DFT results

## In<sub>2</sub>Ir (I4/mcm, no. 140)
PET-OMat-S (machine-learned potential) results
remark: without LO-TO splitting
highest zone-center phonon: 197 cm⁻¹